Computed values

According to r²SCAN+rVV10, polar orthorhombic (Pca21) HfO2 with Lu on 6.25% of the cation sites and compensating vacancies on 1.56% of the O sites ((111) film at +2% biaxial strain, one quasi-random Hf30Lu2O63 cell, single domain, axis 1 the long one and 3 along the polarization as counted from fluorite) (remark: not checked against measurements) has a d33,f (clamped film, out-of-plane) of 0.01 pm/V.
At the hybrid DFT (HSE06) level, Sc- and V-codoped o-HfO2 (Pca2₁), Sc at 9.38% and V at 9.38% of the cation sublattice (cell and ions relaxed to zero stress, single Hf26Sc3V3O64 SQS cell, single-domain state, 1 along the long axis, 3 along P measured from the fluorite phase) (remark: not checked against measurements; functionals disagree widely) shows a d33,f with in-plane substrate clamping, along c of -1.93 pm/V.
According to DFT (r2SCAN), polar orthorhombic (Pca21) HfO2 with La on 12.5% of the cation sites and compensating vacancies on 3.12% of the O sites (coherently strained (001) film, +2% biaxial, disorder represented by one Hf28La4O62 quasirandom cell, single ferroelectric domain, 1-axis long, 3-axis parallel to the fluorite-referenced polarization) (remark: not checked against measurements; the polar phase is strongly distorted) has a d33,f (clamped film, out-of-plane) of -5.09 pm/V.
At the DFT (r2SCAN) level, wurtzite ZnO alloyed with Cd at 25% of the cation sites ((0001) film, εxx = εyy = 0%, single SQS cell (Zn36Cd12O48), single ferroelectric domain) (remark: the same calculation in r2SCAN+rVV10 missed its lab check) shows a d33,f (clamped film, out-of-plane) of 7.56 pm/V.
At the DFT-LDA level, Sc- and P-codoped o-HfO2 (Pca2₁), Sc at 6.25% and P at 6.25% of the cation sublattice (cell and ions relaxed to zero stress, single Hf28Sc2P2O64 SQS cell, single-domain state, 1 along the long axis, 3 along P measured from the fluorite phase) (remark: not checked against measurements) shows a d33,f with in-plane substrate clamping, along c of -3.96 pm/V.